RhLaSb₂, (100)-oriented slab, about 13 Å thick (on the ordered crystal's own axes), with Lu for the outermost La
functional: PBEsol
mean NN distance: 2.802 angstrom
vertical distance between the top and bottom atoms: 11.41 angstrom
dNN between a substituted site and the rest of the film: 2.892 angstrom

Mg2Pd3Sn2 (R3m), (11-20) surface, 9.0 Å film
functional: r2SCAN
mean NN distance: 2.680 angstrom
slab thickness d between the centres of the outermost atoms: 7.099 angstrom
minimum interatomic distance: 2.598 angstrom

Nb2Al3 (C2/m), (100) surface, 10.4 Å film
functional: r2SCAN
mean NN distance: 2.706 angstrom
slab thickness d between the centres of the outermost atoms: 9.344 angstrom
minimum interatomic distance: 2.672 angstrom

Sn₄Mn₆LaGe₂ (P6/mmm), (101̄1) surface plane, 8.1 Å film
functional: PBEsol
mean NN distance: 2.613 angstrom
slab thickness d between the centres of the outermost atoms: 6.920 angstrom
minimum interatomic distance: 2.445 angstrom

AlAg₂ (P2₁/m), (010) surface plane, 8.9 Å film
functional: r2SCAN
mean NN distance: 2.674 angstrom
slab thickness d between the centres of the outermost atoms: 7.454 angstrom
minimum interatomic distance: 2.618 angstrom

Ga₃B₂P₃Sb₂ (R3m), (112̄0) surface plane, 3.8 Å film
functional: r2SCAN
mean NN distance: 2.146 angstrom
slab thickness d between the centres of the outermost atoms: 3.267 angstrom
minimum interatomic distance: 1.856 angstrom

Cu₄Ni₄Pt (I4/mmm), (100) surface plane, 3.8 Å film
functional: PBEsol
mean NN distance: 2.389 angstrom
slab thickness d between the centres of the outermost atoms: 2.432 angstrom
minimum interatomic distance: 2.319 angstrom

Mg₂BN₂Br, (010)-oriented slab, about 10 Å thick, with Al for the outermost B
functional: PBEsol
mean NN distance: 1.831 angstrom
vertical distance between the top and bottom atoms: 8.646 angstrom
dNN between a substituted site and the rest of the film: 1.716 angstrom

BaSiF6 (Fm-3m), (110) surface, 15.1 Å film
functional: HSE06
mean NN distance: 1.795 angstrom
slab thickness d between the centres of the outermost atoms: 14.33 angstrom
minimum interatomic distance: 1.628 angstrom

Ga₂Fe₃ (R3̄m), (101̄1) surface plane, 10.1 Å film
functional: PBEsol
mean NN distance: 2.423 angstrom
slab thickness d between the centres of the outermost atoms: 9.227 angstrom
minimum interatomic distance: 2.389 angstrom

TaTi2C3 (P-3m1), (10-10) surface, 10.7 Å film
functional: r2SCAN
mean NN distance: 2.080 angstrom
slab thickness d between the centres of the outermost atoms: 9.524 angstrom
minimum interatomic distance: 2.000 angstrom

Zn₄CdMgO₆, (100)-oriented slab, about 13 Å thick ({001} on the underlying tetragonal axes), with Ni for the outermost Zn
functional: PBEsol
mean NN distance: 2.103 angstrom
vertical distance between the top and bottom atoms: 11.04 angstrom
dNN between a substituted site and the rest of the film: 2.076 angstrom

aluminum vanadate (AlVO₄) (C2/m), (001) surface plane, 6.0 Å film
functional: r2SCAN
mean NN distance: 1.768 angstrom
slab thickness d between the centres of the outermost atoms: 4.473 angstrom
minimum interatomic distance: 1.654 angstrom

SnZn₂Ag₂ (P4/mbm), (100) surface plane, 3.9 Å film
functional: PBEsol
mean NN distance: 2.726 angstrom
slab thickness d between the centres of the outermost atoms: 2.362 angstrom
minimum interatomic distance: 2.697 angstrom

Ti5Se4 (I4/m), (001) surface, 6.9 Å film
functional: r2SCAN
mean NN distance: 2.527 angstrom
slab thickness d between the centres of the outermost atoms: 5.605 angstrom
minimum interatomic distance: 2.473 angstrom

Ni2AgCuIn2 (P3m1), (11-20) surface, 6.5 Å film
functional: r2SCAN
mean NN distance: 2.587 angstrom
slab thickness d between the centres of the outermost atoms: 5.265 angstrom
minimum interatomic distance: 2.524 angstrom

germanium monosulfide (GeS) (R3m), (112̄0) surface plane, 7.5 Å film
functional: PBEsol
mean NN distance: 2.430 angstrom
slab thickness d between the centres of the outermost atoms: 5.642 angstrom
minimum interatomic distance: 2.398 angstrom

Al₂Ni₂CoTi, (010)-oriented slab, about 12 Å thick (on the ordered crystal's own axes), with Ge for the outermost Al
functional: PBEsol
mean NN distance: 2.470 angstrom
vertical distance between the top and bottom atoms: 10.33 angstrom
dNN between a substituted site and the rest of the film: 2.489 angstrom

Mo₂S₂SeTe (Pm), 2D sheet, 4 layers
functional: r²SCAN+D3(BJ)
mean NN distance: 2.470 angstrom
vertical distance between the top and bottom atoms: 23.38 angstrom
average layer spacing d_avg: 6.620 angstrom

Sc2AsTe (P63/mmc), (11-20) surface, 5.9 Å film
functional: r2SCAN
mean NN distance: 2.682 angstrom
slab thickness d between the centres of the outermost atoms: 4.506 angstrom
minimum interatomic distance: 2.603 angstrom

BaGa2Ge2 (P-3m1), (10-11) surface, 10.0 Å film
functional: r2SCAN
mean NN distance: 2.654 angstrom
slab thickness d between the centres of the outermost atoms: 7.580 angstrom
minimum interatomic distance: 2.415 angstrom

HgCd₂S₂Te (I4̄m2), (100) surface plane, 6.5 Å film
functional: HSE06
mean NN distance: 2.556 angstrom
slab thickness d between the centres of the outermost atoms: 5.008 angstrom
minimum interatomic distance: 2.492 angstrom

Be2HgZn3S6 (C2), (100) surface, 5.6 Å film
functional: HSE06
mean NN distance: 2.152 angstrom
slab thickness d between the centres of the outermost atoms: 4.352 angstrom
minimum interatomic distance: 2.040 angstrom

ZnBa₂ (I4/mcm), (101) surface plane, 13.7 Å film
functional: r2SCAN
mean NN distance: 3.443 angstrom
slab thickness d between the centres of the outermost atoms: 11.98 angstrom
minimum interatomic distance: 3.374 angstrom

Zn₃AuPt₂Y₃ (P6̄2m), (101̄0) surface plane, 18.9 Å film
functional: r2SCAN
mean NN distance: 2.760 angstrom
slab thickness d between the centres of the outermost atoms: 17.45 angstrom
minimum interatomic distance: 2.661 angstrom

Al₅CoIr₄ (P4/mmm), (101) surface plane, 11.6 Å film
functional: PBEsol
mean NN distance: 2.483 angstrom
slab thickness d between the centres of the outermost atoms: 10.81 angstrom
minimum interatomic distance: 2.322 angstrom

GaV₅Ge₂ (I4/mcm), (101) surface plane, 10.6 Å film
functional: r2SCAN
mean NN distance: 2.479 angstrom
slab thickness d between the centres of the outermost atoms: 9.196 angstrom
minimum interatomic distance: 2.367 angstrom

anatase-type ZrO2 (I41/amd), (110) surface, 7.1 Å film
functional: r2SCAN
mean NN distance: 2.001 angstrom
slab thickness d between the centres of the outermost atoms: 5.876 angstrom
minimum interatomic distance: 1.941 angstrom

Al₆PtLa₂Si₄ (R3̄m), (101̄1) surface plane, 10.8 Å film
functional: r2SCAN
mean NN distance: 2.562 angstrom
slab thickness d between the centres of the outermost atoms: 9.950 angstrom
minimum interatomic distance: 2.393 angstrom

Nb₂TaHfC₄ (R3m), (112̄0) surface plane, 7.9 Å film
functional: r2SCAN
mean NN distance: 2.145 angstrom
slab thickness d between the centres of the outermost atoms: 6.341 angstrom
minimum interatomic distance: 2.076 angstrom

Mg7Pd2Ag (P3m1), (11-20) surface, 4.6 Å film
functional: r2SCAN
mean NN distance: 2.647 angstrom
slab thickness d between the centres of the outermost atoms: 2.974 angstrom
minimum interatomic distance: 2.574 angstrom

silicon disulfide (SiS₂), (010)-oriented slab, about 12 Å thick, with Te for the outermost S
functional: PBEsol
mean NN distance: 2.146 angstrom
vertical distance between the top and bottom atoms: 11.76 angstrom
dNN between a substituted site and the rest of the film: 2.296 angstrom